First-principles data

RuCo2Pt2Al5 [Amm2] by PET-OMat-S (machine-learned potential) => bulk modulus 182 GPa
V4CrMn [P4/mmm] by DFT-PBEsol => density of states within about 0.2 eV of the Fermi level 0.834 states/eV per atom, shear modulus (Hill average) 60.97 GPa, Young's modulus (Hill average) 168.1 GPa, elastic constant C11 403.5 GPa, elastic constant C12 152.8 GPa, elastic constant C13 146.6 GPa
Ga2V2O7(110) [C2/m], d_slab = 9.7 Å by DFT-PBEsol => net magnetic moment 0.18 μB per atom
MgPtPdAl(110) [F-43m], d_slab = 4.4 Å by EAM (force field) => surface energy 0.85 J/m²